Computed values

- interstitial H in amorphous In-Ga oxide (In:Ga = 1:1), mean over 14 sites with 1 In + 1 Ga around the site, Fermi level at the conduction band minimum, against ½H2: HSE06 (remark: a learned potential made the glass; not checked against measurements) defect formation energy for q = -1, with only the hydride counted at q = -1 1.24 eV
- BO on Ir(111): RPBE//rev-vdW-DF2 (remark: the same calculation in rev-vdW-DF2 missed its lab check) formation energy (gas-phase references: BH3, H2O, H2) -1.67 eV
- cyclo[C(CH3)(SiH)CHCHCHCH] adsorbed on Sc/Si-terminated ScSi(010) (axes c < a < b): RPBE//rev-vdW-DF2 (remark: the same calculation in rev-vdW-DF2 missed its lab check; the program warned about an electronic state) formation energy (gas-phase references: CH4, SiH4, H2) 7.09 eV
- an O vacancy in amorphous InGaZnO4 (cooled at 3 K/ps), mean over sites, Fermi level at the conduction band minimum, against ½O2: HSE06 (remark: a learned potential made the glass; not checked against measurements; some of its traps are shallow in r2SCAN, and may ionise in a larger cell) defect formation energy, q = 0 3.50 eV